| Compound | Case | Theory | Remark | Result |
|---|---|---|---|---|
| single helium atom on a pristine suspended graphene membrane | at the transition state for passing through | r2SCAN+rVV10 | - | distance from the sheet's mid-plane 0.00 Å; Bader charge of He -0.11 e; shortest distance from the guest He to the sheet's C 1.52 Å; widening of the opening (mean in-plane move of the nearest atoms away from the guest) 0.10 Å; largest displacement of an atom of the sheet 0.10 Å; deformation energy of the sheet 1.38 eV |
| stack of α-In2Se3-type In2S3 (fourfold side down), α-In2Se3-type In2S3 (fourfold side down) and α-In2Se3-type In2S3 (fourfold side up) (bottom to top) in AbBcA BaAcB AcBbA stacking | sites lettered from the bottom, anions in capitals | rev-vdW-DF2 | not checked against measurements | lattice constant (fixed at the lone layer's) 3.891 Å |
| AlN(10-10) passivated with one NH2 group on every outermost Al and one H atom on every outermost N | band of the scissor of NH2 bonded to Al (one mode per cell) at the reacting site after the step N-H* + SiMe3(NMe2) → N-SiMe3* + HNMe2, 0.9 nm² cell | GGA-PBEsol | not checked against measurements; the product may have lower forms | infrared intensity (per cell, field normal to the surface) 4.3 km/mol |
| disordered RuO2 on Ru(0001) with an OH density of 3.8 nm⁻² (ruthenium native-oxide model) | reaction OH* + H2 → H* + H2O, 1.57 nm² cell, gas at 10 Pa | transition-state theory on r2SCAN+rVV10 | this method missed its lab check on barriers; one patch of a glass that a learned potential made | log10 of the net rate per site in s⁻¹, ignoring competing reactions (150 °C) -1.8; log10 of the net rate per site in s⁻¹, ignoring competing reactions (250 °C) -1.0; log10 of the net rate per site in s⁻¹, ignoring competing reactions (350 °C) -0.5; log10 of the net rate per site in s⁻¹, ignoring competing reactions (450 °C) -0.1 |
| bond scission in a free GaH2(PH3) molecule to form GaH2 and PH3 | - | B2GP-PLYP-D3(BJ)//ωB97X-D3(BJ) | not checked against measurements | bond dissociation energy at 0 K 0.50 eV |
| nitrided SiO2/Si(001) | Si atom (bonded to 1 H at 1.50 Å, 1 N at 1.75 Å and 2 Si at 2.33 to 2.35 Å; bonded to the added H; 1.3 Å into the Si from the interface) at a regular Si-Si bond with added 2 H (charge 0; 1.3 Å into the Si from the interface) in a stack | HSE | one small model of the interface | intrinsic-atomic-orbital (IAO) charge of Si (ground state) 0.55 e |
| reaction cymene* → cyclo[C(C(CH3)2)CHCHC(CH3)CHCH]* + H* on Ru(10-11) | cymene: p-cymene | harmonic transition-state theory on optB88-vdW//rev-vdW-DF2 | the same calculation in rev-vdW-DF2 missed its lab check on barriers | log10 of the forward rate constant in s⁻¹ (200 °C) 11.3; log10 of the forward rate constant in s⁻¹ (300 °C) 11.6; log10 of the forward rate constant in s⁻¹ (400 °C) 11.8; log10 of the backward rate constant in s⁻¹ (300 °C, per site at unit coverages) 6.5; log10 of the reaction probability per collision from the gas (300 °C) 0.0 |
| AlH3Cl* → AlH3* + Cl* on Mo(110) | - | RPBE//rev-vdW-DF2 | a bond is so stretched that an adsorbate may be little more than its pieces | activation barrier from the adsorbed reactant 0.55 eV |
| [BF2(OH)(H2O)] dissolved in water | tetrahedral, singlet | ωB97M-V/SMD//B3LYP-D4 with no outer waters | - | intrinsic atomic orbital charge on B 1.08 e; mean intrinsic atomic orbital charge per F ligand -0.51 e; intrinsic atomic orbital charge on the hydroxide ligand -0.39 e; intrinsic atomic orbital charge on the water ligand 0.33 e; intrinsic atomic orbital charge on the most positive H 0.463 e |
| reaction Rh(Me-amd)(CO)2(g) → Rh(s) + 11/4 C(s) + CO2(g) + N2(g) + 9/4 CH4(g) | Me-amd: N,N'-dimethylacetamidinate | optB88-vdW//rev-vdW-DF2 | this method missed its lab check, putting depositions too far uphill | electronic reaction energy -2.78 eV; reaction free energy with each gas at 1 bar (200 °C) -4.74 eV; reaction free energy with each gas at 1 bar (300 °C) -5.10 eV; reaction free energy with each gas at 1 bar (400 °C) -5.45 eV |
| aqueous cleavage of the Si-O bond of Si(OSi(OH)3)F2-OSi(OH)3 (a cluster model of SiO2) by water | 3 further explicit waters, in pure water, associative path | PBE0-D3(BJ)/SMD//B3LYP-D4 | this method missed its lab check; in ωB97M-V/SMD it lies below a neighboring minimum, so is no barrier from that side | Gibbs energy of the second transition state relative to the separated reactants (H transfer, 25 °C) 20.9 kJ/mol |
| cubic diamond (carbon) | Sb_{C} center, charge +1, no free-carrier scattering, 1e20 defects/cm³, 300 K, relaxation-time approximation | PBEsol (partly with r2SCAN force constants) + T-matrix and Boltzmann transport | the same calculation in r2SCAN missed its lab check on dopants that give free carriers; from a small supercell, whose images affect the defect strongly | phonon frequency (below which 50% of the heat is carried) 13 THz; phonon mean free path (below which 50% of the heat is carried) 110 nm |
| Mo(HF)NF2* dissociation to MoNF2* + HF* on β-Mo2N(001) (Mo/N termination) | - | harmonic transition-state theory on rev-vdW-DF2 | this method missed its lab check on barriers; a lower minimum than the products' lies just after the saddle | log10 of the backward rate constant in s⁻¹ (300 °C, per site at unit coverages) 10.7 |
| hydroxylated monoclinic ZrO2(-111), with 4.5 bridging OH per nm² | reaction O-H* + Mo(NtBu)2(NMe2)2 → O-Mo(NtBu)2(NMe2)* + HNMe2 (Mo(NtBu)2(NMe2)2 = bis(tert-butylimido)bis(dimethylamido)molybdenum), 1.33 nm² cell | HSE06-D3(BJ)//r2SCAN+rVV10 | r2SCAN+rVV10 missed its lab check on barriers; a lower path may exist; includes a rearrangement of the surface | activation barrier (from the adsorbed state) 0.82 eV |
| bare α-Al2O3(0001) | ordered monolayer of the carboxylic acid C13H23F3O2 (R-COOH → RCOO* + H*, R = 12,12,12-trifluorododecyl, H* on a surface anion) | optB88-vdW on rev-vdW-DF2 geometries | not checked against measurements; a small difference, which magnifies errors; at one density or more, includes a rearrangement of the surface; at one density or more, a surface atom has sunk, which raises the work function, and another form may be as low | reaction energy per added molecule (on going from 3.41 to 3.83 per nm², negative if favourable) -3.9 eV |
| HfO2, o-phase, Pbca, antipolar | clamped to the polar phase's (001) plane at -3% biaxial strain, in its own lowest orientation | HSE06 on r2SCAN+rVV10 geometries | not checked against measurements | computed band gap 6.08 eV |